one Pd atom on unsupported 1H-MoS2 monolayer at 6% biaxial tensile strain with a closest pair of S vacancies split between the two faces by HSE06+rVV10 on r²SCAN+rVV10 geometries (remark: not checked against measurements; leaving the opening costs more; this method shows no barrier at that structure) => through-plane migration barrier across the sheet from the landing site -0.20 eV
CHOH* → COH* + H* on Ru(10-11) by optB88-vdW//rev-vdW-DF2 (remark: not checked against measurements) => ΔE of reaction with adsorbates at infinite separation -0.98 eV
monoclinic HfO2(001) between TiN(111) electrodes, Hf atom (bonded to 5 O at 1.99 to 2.39 Å and 1 Ti at 2.96 Å; 2.7 Å into the monoclinic HfO2(001) from the electrode's outer plane) in a stack by LAK ΔSCF on r²SCAN geometries (remark: atoms' shifts narrowly missed their lab check; one small model of the interface; a final state screened by an electron from the metal, up to 1 eV under the poorly screened one; the oxide's binding energies are probably too high) => ΔE_B(Hf 4f) relative to HfF4 vapor (solid referred to the Fermi level, vapor to the vacuum level) -8.73 eV
gaseous VCl2⁺, triplet, cation of: vanadium dichloride by B2GP-PLYP-D3(BJ)//ωB97X-D3(BJ) (remark: the singlet is spin-contaminated, so the true gap is probably about twice this) => singlet–triplet splitting ΔE_ST (singlet minus triplet, no ZPE) 0.40 eV
gaseous FeCp(CO)2, name: dicarbonyl(cyclopentadienyl)iron by ωB97M-V//ωB97X-D3(BJ) => Fe 3d character of the excess-electron orbital in the relaxed anion 84 %, Fe 4s character of the excess-electron orbital in the relaxed anion 6 %, C 2p character of the excess-electron orbital in the relaxed anion 6 %, RMS orbital radius of the additional electron in the relaxed negative ion 1.1 Å
Si0.5Ge0.5(100)-(2×1), with one H on each dimer atom, after replacing 0.8 H per nm² by I, reaction H(surface) + 1/2 I2(g) → I(surface) + 1/2 H2(g), 1.23 nm² cell by RPBE//r²SCAN+rVV10 (remark: r2SCAN+rVV10 missed its lab check on metals; one random arrangement of the alloy) => mean ΔE_rxn from zero up to this coverage -0.81 eV
the gas-phase dissociation GaMe(OMe) → GaMe + OCH3 by ωB97M-V//ωB97X-D3(BJ) (remark: not checked against measurements) => ΔE_diss(0 K) 2.20 eV
anosovite-type tantalum(V) nitride, Ru-for-Ta substitution, 8f Wyckoff site, 6 N neighbours at a mean 2.09 Å, elemental reservoirs by rev-vdW-DF2 with HSE06 band edges (remark: not checked against measurements) => energy of defect formation with the Fermi level at the gap centre 5.93 eV, ground-state defect charge for E_F − E_V = E_g/2 0.00 e
amorphous In-Ga-Zn oxide (In:Ga:Zn = 2:1:2), O atom (bonded to 2 Ga and 1 Zn at 1.86 to 1.97 Å), defect-free, quenched sample 1 by r²SCAN with semicore states (remark: such values missed their lab check; a learned potential made the glass) => ¹⁷O quadrupole coupling constant (C_Q) -2.61 MHz
cubic ruthenium monosilicide (RuSi) in Pm-3m, No. 221, 0.2 at.% Si-rich by PBEsol + dilute-defect thermodynamics (remark: the same calculation in r2SCAN missed its lab check on diffusion in compounds; a lower path may exist) => effective activation energy for diffusion via the Ru interstitial at 300 °C (formation + migration) 9.61 eV, effective activation energy for diffusion via the Si interstitial at 300 °C (formation + migration) 5.83 eV
silicon (Si), substitutional C dopant complexed with interstitial Co, charge 0, C2v symmetry, local vibrational mode: the 3rd highest of 3 found about its light atoms by DFT-r2SCAN (remark: further local modes may be missing) => harm. freq. 595 cm⁻¹, harmonic wavenumber for a supercell of 64 lattice sites with single-k-point sampling 592 cm⁻¹, harmonic vibrational wavenumber after ¹²C → ¹³C isotopic substitution of the defect's C 577 cm⁻¹
oxygen interstitial (O_i) in a-In-Ga-Zn-O with In:Ga:Zn = 1:2:1, at a site where it rests at charge 0 as a peroxide ion, with O bonded to In at 2.11 Å, Zn at 2.11 Å, and O bonded to Ga at 1.85 Å, In at 2.32 Å, Fermi level at the conduction band minimum, against ½O2 by DFT-HSE06 (remark: a learned potential made the glass; not checked against measurements, and a related check on crystals missed; a single hole may be bound too weakly; one site in one model) => defect formation energy, q = -1 0.21 eV
second intermediate in In–As bond cleavage of InCl2(H2O)-AsH2 (InAs cluster model) by H3PO4 in water, 3 further explicit waters, etchant at 1 mol/L, a path on which the metal first binds the new group; at this point: with the bond whole and a new group other than water on the metal by B3LYP-D4/C-PCM => In-As bond distance (bond to the leaving group) 2.731 Å
α-Al2O3 in R-3c, Cl on O's site next to interstitial H, in its lowest form at each charge by DFT-HSE06 (remark: not checked against measurements) => change in defect formation energy at -1.5% volumetric strain under hydrostatic deformation, charge state 0 396 meV, change in defect formation energy at +1.5% volumetric strain under hydrostatic deformation, charge state 0 -391 meV, ΔE_form (-2% biaxial strain, (001) plane, q = 0) 1034 meV, ΔE_form (+2% biaxial strain, (001) plane, q = 0) -1000 meV, strain-induced shift in formation energy for the lowest-energy defect orientation, uniaxial stress along [100], -1% strain, q = 0 158 meV, strain-induced shift in formation energy for the lowest-energy defect orientation, uniaxial stress along [100], +1% strain, q = 0 -195 meV
low-density amorphous structure of InGaZnO4 at 5.24 grams per cubic centimetre, O atom (bonded to 1 In and 2 Ga; 2.80 Å from the defect) at an O vacancy holding two H (charge +2; as one H on metal and a hydroxyl; the missing O was bonded to 2 Ga and 1 Zn; nearest metals Ga at 1.9 Å, Ga at 1.9 Å, Zn at 2.6 Å, In at 3.6 Å and Ga at 3.8 Å) by DFT-r2SCAN (remark: such values missed their lab check; a learned potential made the glass) => ¹⁷O quadrupole coupling constant (C_Q) 3.48 MHz, EFG asymmetry parameter η 0.52
Si dangling bond back-bonded to three Si atoms near the Si2N2O/Si(001) interface, 1.0 Å into the Si from interface 2, total charge +1, reaction: Si-H → bare Si + H in a nearby bond by HISS (remark: one path at one site in one model; the products have a lower arrangement; the same calculation in HSE06 missed its lab check) => reverse activation energy 0.56 eV
a-Ga-Zn-O (cation ratio Ga:Zn = 1:1), Ga atom (neighbours O at 1.84, 1.84, 1.85 and 1.87 Å; nearest metal Ga at 3.18 Å; 3.1 Å from the defect) at interstitial H (charge 0; as H on metal; nearest metals Zn at 1.7 Å, Zn at 2.0 Å, Ga at 3.0 Å, Ga at 3.1 Å and Ga at 3.1 Å) by DFT-r2SCAN (remark: a learned potential made the glass; this method's Ga and In couplings were 30 to 70% too small in two measured radicals; the isotropic part lacks core polarization; this form is never the stable one in HSE06) => ⁶⁹Ga isotropic HFC constant -13.1 MHz, gallium-69 principal hyperfine value of least magnitude -11.6 MHz, ⁶⁹Ga hyperfine tensor eigenvalue of second-largest magnitude -13.3 MHz, principal ⁶⁹Ga HFCC (largest in magnitude) -14.3 MHz
gas-phase reaction InMe2(NHMe) → InHMe2 + HN=CH2 by transition-state theory on CCSD(T)//PBE0-D3(BJ) (remark: not checked against measurements) => log10 of the HPL rate constant k∞ in s⁻¹ at 200 °C -3.4, log10 of the HPL rate constant k∞ in s⁻¹ at 300 °C -0.6, log10 of the HPL rate constant k∞ in s⁻¹ at 400 °C 1.4
Al(N(CH3)2)Cl adsorbed on Al-terminated Al3Ti(110) by RPBE//rev-vdW-DF2 (remark: the same calculation in rev-vdW-DF2 missed its lab check) => formation energy E_f with respect to solid aluminum and gaseous CH4, NH3, HCl and H2 -0.03 eV
unsupported (100) nanosheet comprising 6 cationic layers of m-Hf0.5Zr0.5O2 (P21/c), hafnium planes alternating with zirconium planes, each surface carrying 1 NH in place of 1 O per 27 Å² cell by HSE06 on r²SCAN+rVV10 geometries (remark: not checked against measurements; sensitive to the arrangement of H) => absolute value of the vacuum-level discontinuity across the film 0.01 eV, change in ionization potential relative to the bare film (from the bulk VBM, averaged over both surfaces) -1.55 eV
OH-terminated amorphous HfO2 (6.7 OH nm⁻²), tetrakis(dimethylamido)hafnium adsorbed on a full inhibitor layer of aniline (bound by aniline + OH* → C6H6N* + H2O; 4.2 per nm²), less one molecule per cell,, 1.19 nm² surface unit cell by transition-state theory on optB88-vdW//r²SCAN+rVV10 (remark: not checked against measurements; one patch of a glass that a learned potential made; with estimated vibrations) => Arrhenius parameter E_a of molecular desorption at 250 °C 1.05 eV, log10 of the molecular desorption rate constant in s⁻¹ at 150 °C 6.5, log10 of the molecular desorption rate constant in s⁻¹ at 250 °C 9.0, log10 of the molecular desorption rate constant in s⁻¹ at 350 °C 10.6
hexagonal zirconium (Zr) in P63/mmc, No. 194, interstitial Ni (Ni_i) diffusion by RPBE on r²SCAN geometries (remark: not checked against measurements; activation energies built on it missed their lab check) => activation energy for migration in three dimensions 0.31 eV
NH2* dissociation to NH* + H* over Si-precovered, Si-terminated tetragonal MoSi2(112) (16.9 adatoms/nm²), 1.24 nm² surface supercell by RPBE//rev-vdW-DF2 (remark: the surface itself rearranges; the layer rearranges into a lower form than its reference; the layer has a lower arrangement that the search missed) => reverse barrier height, E_b,rev, from products at infinite separation on the surface 2.02 eV
F-for-O substitution in amorphous In-Zn oxide with 1 In to every 3 Zn by HSE06 (relaxed in HSE06) (remark: a learned potential made the glass; not checked against measurements; the sites that gave a value needn't be typical) => standard deviation across sites of the reaction energy ΔE for V_O (q = 0) + ½F2 → filled vacancy (q = +1) at E_F = E_CBM 0.35 eV, standard deviation across sites of the reaction energy ΔE for V_O (q = +2) + ½F2 → filled vacancy (q = +1) at E_F = E_CBM 0.42 eV